Computed values

(100)-oriented ordered Si1.5Ge0.5C surface (Imm2, no. 44), film thickness 4.8 Å
functional: PET-OMAD-S (machine-learned potential)
specific surface energy: 1.78 J/m²

(100)-oriented FeTeS surface (Pmn21, no. 31), film thickness 5.4 Å
functional: revTPSS
remark: doubtful: it includes the strain energy of another functional's geometry
specific surface energy: 1.21 J/m²

(001)-oriented ordered NiGe0.5Si0.5 surface (P21/m, no. 11), film thickness 11.3 Å
functional: rev-vdW-DF2
remark: doubtful: it includes the strain energy of another functional's geometry
specific surface energy: 1.62 J/m²

galena (PbS), (001) surface, film thickness 8.8 Å
functional: PBEsol
specific surface energy: 0.31 J/m²